* CdInAlO4 (space group R3m): SevenNet-l3i5+D3(BJ) (machine-learned potential) shear modulus (Hill average) 34.55 GPa, Young's modulus (Hill average) 96.56 GPa, elastic constant C11 208.4 GPa, elastic constant C12 118.1 GPa, elastic constant C13 122.3 GPa, elastic constant C33 290.1 GPa
* TiCoSi (space group P31m), neutral Co vacancy, 27-atom cell: GGA-PBE density of states within about 0.4 eV of the Fermi level 0.740 states/eV per atom
* GaBP2 (space group P3m1), (11-20) surface, 7.0-Å-thick slab: PBE+D4 electron affinity 4.25 eV
* La2AlGaO6 (space group R-3): GGA-PBEsol (remark: doubtful) hole mass (harmonic mean over directions) 1.633 m_e
* Ga2PSb (space group R3m): GGA-PBEsol lattice constant a 4.087 Å, lattice constant c 40.12 Å
* sodium thioantimonate (space group I-43m): HSE06@PBE computed band gap 3.05 eV
* TaNb2VC3 (space group R3m), neutral Ta vacancy, 28-atom host supercell, chemical potentials taken from the elemental phases: GGA-PBE defect formation energy 5.15 eV
* NaFeAs (space group P4/nmm), (100) surface, 5.9 Å film: GGA-PBE net moment 0.66 μB/atom
* InBP2 (space group R3m), In-site Pb, 1 of 7 replaced: PET-OMat-S (machine-learned potential) substitution energy 1.24 eV
* Ti4CN (space group I-4m2), (100) surface, 4.2-Å-thick slab: GGA-PBE density of states within about 0.2 eV of the Fermi level 0.783 states/eV per atom
* Li2HfF6 (space group P-31m), (11-20) surface, 7.5 Å film: HSE06@PBE computed smallest direct gap 6.787 eV
* K2PdO2 (space group Immm), (010) surface, 10.5-Å-thick slab: r²SCAN electron affinity 1.56 eV